First-principles data

amorphous InGaZnO4 (cooled at 3 K/ps), Zn atom (neighbours O at 1.85, 1.90 and 2.02 Å; H at 1.66 Å; nearest metal Zn at 2.81 Å; 1.62 Å from the defect) at an O vacancy holding one H (charge -1; as H on metal; the missing O was bonded to 1 In, 1 Ga and 2 Zn; nearest metals Zn at 1.6 Å, Zn at 1.9 Å, Ga at 2.2 Å, In at 2.6 Å and Ga at 3.0 Å) | r2SCAN (remark: not checked against measurements; a learned potential made the glass; metals trap two of the electrons, and in HSE06 such forms are almost never as stable as charge +1; without the cell's charged background, about 0.2 eV higher per unit of positive charge; with the core hole its sign may differ) | initial-state Zn 1s core-level binding energy shift relative to the Zn average in the defect-free film 0.76 eV | initial-state Zn 1s core-level binding energy shift relative to the same atom in the defect-free structure 0.63 eV